First-principles data

amorphous WO3 with 4.1 OH/nm² (model of the native oxide on W), reaction O-[C3H9Si]* + Hf(NMe2)4 → O-Hf(NMe2)3* + [C3H9Si]NMe2 (Hf(NMe2)4 = tetrakis(dimethylamido)hafnium) at a full inhibitor layer of (dimethylamino)trimethylsilane (bound by SiMe3(NMe2) + H* → SiC3H9* + C2H7N; 2.7 per nm²), 1.46 nm² periodic slab model
functional: r2SCAN+rVV10
remark: a surface atom is drawn up, over an unknown barrier; an unconfirmed saddle; one patch of a glass that a learned potential made
r‡(Si–N) for the reacting atoms: 1.97 Å
r‡(Hf–O) for the reacting atoms: 2.31 Å
r‡(Si–O) for the reacting atoms: 1.96 Å
r‡(Hf–N) for the reacting atoms: 2.28 Å

a-Al2O3 (7.2 OH/nm²), reaction O-[C3H9Si]* + Mo(NMe2)4 → O-Mo(NMe2)3* + [C3H9Si]NMe2 (Mo(NMe2)4 = tetrakis(dimethylamido)molybdenum) at a full inhibitor layer of (dimethylamino)trimethylsilane (bound by SiMe3(NMe2) + H* → SiC3H9* + C2H7N; 2.7 per nm²), 1.11 nm² periodic slab model
functional: r2SCAN+rVV10
remark: one patch of a glass that a learned potential made; the slab has a lower form
r‡(Si–N) for the reacting atoms: 2.26 Å
r‡(Mo–O) for the reacting atoms: 2.71 Å
r‡(Si–O) for the reacting atoms: 1.73 Å
r‡(Mo–N) for the reacting atoms: 2.14 Å

clean TiN(100), reaction [C6H6N]* + SiH2I2 → I* + [C6H6N]SiH2I* at a full inhibitor layer of aniline (bound by aniline → C6H6N* + ½ H2; 4.5 per nm²), less one molecule per cell,, 1.78 nm² periodic slab model
functional: r2SCAN+rVV10
r‡(Si–N) for the reacting atoms: 2.53 Å
r‡(I–Ti) for the reacting atoms: 3.03 Å
r‡(Si–I) for the reacting atoms: 2.53 Å